* tetragonal FePd2Cu (space group P4/mmm, No. 123): r²SCAN volume per atom 13.5 Å^3/atom